Computed values

formula  space group  case  method  remark  result
orthorhombic iron disulphide  -  self-trapped hole (STH)  DFT-r2SCAN  no self-trapped carrier was found  self-trapping energy 0.00 eV
AgBS2  R3c  self-trapped electron  DFT-r2SCAN  no self-trapped carrier was found  self-trapping energy 0.00 eV
Ba2ZnN2  I4/mmm  self-trapped electron  DFT-r2SCAN  no self-trapped carrier was found  self-trapping energy 0.00 eV
Mg2BO3F  #62  self-trapped electron polaron  DFT-r2SCAN  the carrier may be free  self-trapping energy 0.83 eV; trap level below the conduction band edge 3.71 eV; structural distortion energy ΔE_dist 2.88 eV; migration barrier 0.83 eV
tetragonal zircon bismuth orthovanadate  #141  self-trapped hole (STH)  DFT-r2SCAN  no self-trapped carrier was found  self-trapping energy 0.00 eV
Sr5Al2Sb6  Pnma  self-trapped hole  r2SCAN+rVV10  no self-trapped carrier was found  self-trapping energy 0.00 eV
LiHo3Ge2O8F2  C2/c  self-trapped electron  DFT-r2SCAN  -  self-trapping energy 0.81 eV; trap level below the conduction band edge 2.96 eV; structural distortion energy ΔE_dist 2.15 eV; migration barrier 0.78 eV
WSb2O6  #2  self-trapped hole (STH)  DFT-r2SCAN  -  self-trapping energy 0.35 eV; trap level above the valence band edge 1.20 eV; structural distortion energy ΔE_dist 0.85 eV
monoclinic WO3  P21/c  self-trapped hole  DFT-r2SCAN  -  self-trapping energy 0.34 eV; trap level above the valence band edge 1.02 eV; structural distortion energy ΔE_dist 0.68 eV
InSbO4 (indium antimonate)  #14  self-trapped hole (STH)  DFT-r2SCAN  -  self-trapping energy 0.34 eV; trap level above the valence band edge 1.34 eV; structural distortion energy ΔE_dist 1.00 eV; migration barrier 0.16 eV
Cu3POSe3  #8  self-trapped hole (STH)  DFT-r2SCAN  no self-trapped carrier was found  self-trapping energy 0.00 eV
C20H44Li2N4  P-1  self-trapped hole  r2SCAN+rVV10  -  self-trapping energy 0.21 eV; trap level above the valence band edge 0.59 eV; structural distortion energy ΔE_dist 0.38 eV